Calculated properties

| Crystal | Case | Theory | Remark | Intensity-weighted band center in the harmonic approximation [cm-1] | Vibrational wavenumber in the harmonic approximation with hydrogen exchanged for deuterium [cm-1] |
|---|---|---|---|---|---|
| bare Si(001) slab with the (2×1) reconstruction | band of the bend of SiH bonded to three Si (2 modes per cell) at the reacting site after the step NH3(g) → NH2* + H* (at the two atoms of one dimer (bare Si and bare Si)), 2.4 nm² cell | r2SCAN+rVV10 | the product may have lower forms | 619 | 456 |